Computed values

r2SCAN meta-GGA gives trigonal SnGe₄Si₇ [P3m1, trigonal] (+3% (0001) biaxial strain) a strain energy per atom of 22.11 meV per atom and a ⟨σ_∥⟩ (tension positive) of 5.194 GPa.
r²SCAN+D3(BJ)-ATM gives triclinic C₁₂H₈N₂Se₄ [P1̄, triclinic] an effective mass of electrons of 0.53 m_0.
r2SCAN meta-GGA predicts that orthorhombic Hf₄CN [Cmmm, orthorhombic] has a density of electronic states g(E) within roughly 0.2 eV on either side of the Fermi level of 0.407 states/eV per atom.
rev-vdW-DF2 predicts that 2H-TaSe₂ [P6₃/mmc, hexagonal] (+2.4% uniaxial deformation along [11̄00], cell otherwise fixed) has a density of electronic states g(E) within roughly 0.2 eV on either side of the Fermi level of 0.835 states/eV per atom.
rVV10 predicts that trigonal HfW₃Se₅Te₃ [P3m1, trigonal] has a ΔE_f of -0.25 eV per atom.
In experiments on GaSb (F-43m), the band gap is 0.68 eV (300 K). r2SCAN meta-GGA predicts that zinc-blende GaSb has a theoretical direct gap E_g,dir of 0.388 eV.
DFT (PBEsol) gives tetragonal Al₃Sc₂In₂N₇ [I4/mmm, tetragonal] a theoretical VBM–CBM gap of 0.44 eV.
HSE12s gives Zn2InSb2 [I4/mmm] (-2.4% biaxial strain in the (110) plane) a density of electronic states g(E) within roughly 0.2 eV on either side of the Fermi level of 0.316 states/eV per atom, a strain energy per atom of 4.672 meV per atom and a ⟨σ_∥⟩ (tension positive) of -1.046 GPa.